First-principles data

formula & symmetry & theory & elastic constant C33 [GPa] & elastic constant C44 [GPa] & highest zone-centre vibration of the computed cell [cm⁻¹] & energy of mixing from Fr2PBr5 and Fr2PI5 in the I4mm structure [meV/atom] & Poisson's ratio (Hill average) & longitudinal speed of sound in a polycrystal [km/s] \\
\hline
tetragonal Fr2PIBr4 & I4mm, tetragonal & PBEsol & 15.57 & 7.50 & 327.2 & 4.250 & 0.269 & 1.946 \\